Simulation summary

wurtzite GaN, defect pair of a substitutional manganese impurity at the gallium site and a nitrogen vacancy, charge +3, spin 2, about Cs symmetry, nucleus: Ga with 4 N at 1.92 to 1.98 Å, 2.97 Å from the atom with the most spin, mean of 2 alike / HSE06 hybrid DFT (remark: the isotropic part lacks core polarization) / isotropic ⁶⁹Ga hyperfine coupling a: 11.4 MHz / axial ⁶⁹Ga hyperfine coupling b (A∥ = a + 2b): 1.22 MHz